First-principles data

| formula | symmetry | method | result | experiment |
|---|---|---|---|---|
| Nb8PdSi2Sb4 | I-42m | r²SCAN | density ρ 8.41 g/cm3; energy relative to competing phases -10 meV atom⁻¹; cohesive energy 5.54 eV per atom; density of states at the Fermi energy 0.52 per eV per atom | - |
| triclinic Li$_{2}$Ca$_{6}$YMg$_{2}$Co$_{4}$MnSi$_{8}$O$_{32}$ | P1 | r²SCAN | E$_{form}$ -2.84 eV per atom | - |
| monoclinic Pt$_{2}$GeSi(001) surface | P2$_{1}$/m | r²SCAN | γ$_{surf}$ 0.93 J m⁻² | - |
| tetragonal Ba$_{2}$YCu$_{3}$O$_{6}$ | P4/mmm | r²SCAN | E$_{form}$ -2.06 eV per atom | - |
| tetragonal WPd$_{8}$(110) surface | I4/mmm | r²SCAN | γ$_{surf}$ 1.59 J m⁻² | - |
| monoclinic Ba$_{2}$Mg$_{3}$F$_{10}$ | C2/m | r2SCAN+U, scaled to measurement | r2SCAN+U-derived photon energy of Mn(II) emission 1.96 eV | - |
| hexagonal SbTe$_{2}$ | P6$_{3}$mc | r2SCAN+D4 | computed bandgap energy 0.00 eV | - |
| SrMn4(PO4)6 | R-3 | HSE | computed smallest direct gap 3.26 eV; density ρ 3.52 g/cm3; energy relative to competing phases 50 meV atom⁻¹ | - |
| PaFe2Ga | Fm-3m | r²SCAN | density ρ 10.66 g/cm3; cohesive energy 4.64 eV per atom; density of states at the Fermi energy 0.624 per eV per atom | - |
| hexagonal Al$_{3}$BC$_{3}$ | P6$_{3}$/mmc | r²SCAN | G-modulus 62 GPa; E 166 GPa | Al3BC3 (phase not stated): shear modulus = 64 GPa (ceramic), Young's modulus = 163 GPa (ceramic) |
| orthorhombic AgCu$_{2}$TaSe$_{4}$ | Pma2 | r²SCAN | incompressibility 31 GPa | - |
| rhombohedral CaMn(BO$_{3}$)$_{2}$ | R$\bar{3}$ | r2SCAN+rVV10 | maximum magnetic moment on an individual atom 2.53 μB; magnetization 0.00 T; energetic preference for ferromagnetism over the lowest-lying alternative ordering -1 meV per magnetic atom | - |